Calculated properties

crystal & space group & theory & result \\
\hline
La-Cu-Ga compound LaCuGa2 & Cmcm, orthorhombic & DFT-r2SCAN & volume 19.6 Å³ per atom \\
RhRuNbO6 (rhodium ruthenium niobium oxide) & P-31c, trigonal & DFT-r2SCAN & shear modulus 96.6 GPa; Young's modulus 257 GPa; Poisson ratio 0.33; density 6.77 g/cm³; hydrostatic bulk modulus 248 GPa; universal anisotropy index 1.2 \\